Crystal, Case, Functional, Remark, Result
Si3Ge (P-4m2) with Sb on 3.12% of the Ge sites (3.8×10²⁰ cm⁻³), "ordered alloy, periodic array of neutral dopants, at the undoped r2SCAN lattice", r2SCAN, not checked against measurements, Δ(E_F − E_CBM) on switching on spin-orbit coupling for the pristine host in the rigid-band approximation (RBA) at the same n-type carrier density -0.001 eV
diamond-structure Si (Fd-3m) in which Ga replaces 0.463% of the atoms (N_Ga = 2.3×10²⁰ cm⁻³), "regularly spaced neutral dopants, constrained to the pristine r2SCAN cell", r2SCAN, not checked against measurements, spin-orbit correction to the Fermi level's depth below the valence band maximum of the undoped host with rigid bands at the same hole density 0.015 eV
"ZnO:Nb (P63mc, [Nb] = 1.2×10²¹ cm⁻³, 2.78% of Zn sites)", "periodic array of neutral dopants, at the undoped r2SCAN lattice, site symmetry m", r2SCAN, "not checked against measurements; another form is close in energy, and other methods may prefer it; dopant states pin the Fermi level, so the carrier count is an estimate", Δ(E_F − E_CBM) on switching on spin-orbit coupling for the pristine host in the rigid-band approximation (RBA) at the same n-type carrier density 0.000 eV
diamond-structure Si (Fd-3m) in which Sb replaces 1.56% of the atoms (N_Sb = 7.7×10²⁰ cm⁻³), "regularly spaced neutral dopants, constrained to the pristine r2SCAN cell", r2SCAN, not checked against measurements, Δ(E_F − E_CBM) on switching on spin-orbit coupling for the pristine host in the rigid-band approximation (RBA) at the same n-type carrier density 0.000 eV
3C-SiC (F-43m) with Bi on 3.12% of the Si sites (1.5×10²¹ cm⁻³), "periodic array of neutral dopants, at the undoped r2SCAN lattice", r2SCAN, not checked against measurements, Δ(E_F − E_CBM) on switching on spin-orbit coupling for the pristine host in the rigid-band approximation (RBA) at the same n-type carrier density 0.000 eV
"Si-site P-doped Si3Ge (P-4m2, P/(P+Si) = 2.08%, N_P = 7.5×10²⁰ cm⁻³)", "ordered alloy, periodic array of neutral dopants, site beside 4 Si, at the undoped r2SCAN lattice, site symmetry -42m", r2SCAN, "not checked against measurements; another form is close in energy, and other methods may prefer it", Δ(E_F − E_CBM) on switching on spin-orbit coupling for the pristine host in the rigid-band approximation (RBA) at the same n-type carrier density 0.000 eV
crystalline Si3Ge (P-4m2) with 2.5×10²⁰ cm⁻³ of Ga impurities at 2.08% Ge-site occupancy, "ordered alloy, periodic dopants in charge state q = 0, undoped lattice parameters from r2SCAN", r2SCAN, not checked against measurements, spin-orbit correction to the Fermi level's depth below the valence band maximum of the undoped host with rigid bands at the same hole density 0.035 eV
InP (F-43m) with 6.25% of the In atoms replaced by Be (1.2×10²¹ cm⁻³), "neutral dopants in a periodic supercell, undoped r2SCAN+rVV10 lattice parameters", r2SCAN, not checked against measurements, spin-orbit correction to the Fermi level's depth below the valence band maximum of the undoped host with rigid bands at the same hole density 0.029 eV
F-43m InAs containing 2.8×10²⁰ cm⁻³ of Ge_As defects (1.56% of As sites), "neutral dopants in a periodic supercell, undoped r2SCAN+rVV10 lattice parameters", r2SCAN, not checked against measurements, spin-orbit correction to the Fermi level's depth below the valence band maximum of the undoped host with rigid bands at the same hole density 0.083 eV
SiGe (F-43m) with 6.25% of the Si atoms replaced by B (1.5×10²¹ cm⁻³), "ordered alloy, periodic dopants in charge state q = 0, undoped lattice parameters from r2SCAN", r2SCAN, not checked against measurements, spin-orbit correction to the Fermi level's depth below the valence band maximum of the undoped host with rigid bands at the same hole density 0.056 eV
"Se-substituted GaN (P63mc, N-site dopant fraction 1.39%, dopant density 6.1×10²⁰ cm⁻³)", "regularly spaced neutral dopants, constrained to the pristine r2SCAN cell", r2SCAN, not checked against measurements, Δ(E_F − E_CBM) on switching on spin-orbit coupling for the pristine host in the rigid-band approximation (RBA) at the same n-type carrier density 0.000 eV
"Mg-substituted GaN (P63mc, Ga-site dopant fraction 1.39%, dopant density 6.1×10²⁰ cm⁻³)", "regularly spaced neutral dopants, constrained to the pristine r2SCAN cell", r2SCAN, not checked against measurements, spin-orbit correction to the Fermi level's depth below the valence band maximum of the undoped host with rigid bands at the same hole density 0.002 eV
β-Ga2O3 (C2/m) containing Zr_Ga defects at 6.3×10²⁰ cm⁻³ (1.67% of all Ga sites), "periodic array of neutral dopants, site beside 6 O, at the undoped r2SCAN lattice", r2SCAN, not checked against measurements, Δ(E_F − E_CBM) on switching on spin-orbit coupling for the pristine host in the rigid-band approximation (RBA) at the same n-type carrier density 0.000 eV
crystalline Si3Ge (P-4m2) with 7.5×10²⁰ cm⁻³ of Al impurities at 2.08% Si-site occupancy, "ordered alloy, periodic array of neutral dopants, site beside 2 Si and 2 Ge, at the undoped r2SCAN lattice, site symmetry mm2", r2SCAN, "not checked against measurements; another form is close in energy, and other methods may prefer it", spin-orbit correction to the Fermi level's depth below the valence band maximum of the undoped host with rigid bands at the same hole density 0.036 eV
"O-substituted GaN (P63mc, N-site dopant fraction 1.39%, dopant density 6.1×10²⁰ cm⁻³)", "regularly spaced neutral dopants, constrained to the pristine r2SCAN cell", r2SCAN, not checked against measurements, Δ(E_F − E_CBM) on switching on spin-orbit coupling for the pristine host in the rigid-band approximation (RBA) at the same n-type carrier density 0.000 eV
2H-MoS2 (P63/mmc) with Ta on 4.17% of the Mo sites (7.7×10²⁰ cm⁻³), "bulk layered crystal, periodic array of neutral dopants, at the undoped r2SCAN+rVV10 lattice", r2SCAN on r2SCAN+rVV10 geometries, not checked against measurements, spin-orbit correction to the Fermi level's depth below the valence band maximum of the undoped host with rigid bands at the same hole density 0.000 eV